CF2 adsorbed on amorphous Ta2O5 with 4.7 OH per nm², coverage 0.79 per nm², intact; r²SCAN+rVV10 (remark: one small patch, and a learned potential made the glass; the surface is metastable, as it has a lower form; at best metastable, as a reacted form is lower in r2SCAN+rVV10; a bond of the surface opens); closest bonding distance of adsorbate C to surface Ta: 2.19 Å; closest bonding distance of adsorbate C to surface O: 1.36 Å; largest C-F bond length change upon adsorption: 0.097 Å